DFT results

Compound & System & Theory & Remark & ¹⁷O quadrupole coupling C_Q (eQV_zz/h) [MHz] & Electric-field-gradient (EFG) asymmetry η \\
\hline
amorphous In-Ga-Zn oxide (In:Ga:Zn = 3:1:2) & O atom (bonded to 1 In and 3 Zn; 3.38 Å from the defect) at an O vacancy (charge +2; the missing O was bonded to 2 In and 1 Zn; nearest metals Zn at 2.2 Å, In at 2.6 Å, In at 2.6 Å, Zn at 2.9 Å and In at 3.1 Å) & DFT-r2SCAN & such values missed their lab check; a learned potential made the glass & 2.66 & 0.84 \\